First-principles data

r2SCAN meta-GGA predicts that ZnNiAs in No. 111 has an enthalpy of formation of -0.2 eV per atom.
r2SCAN meta-GGA predicts that Zr3InC in Pm-3m has an enthalpy of formation of -0.6 eV per atom.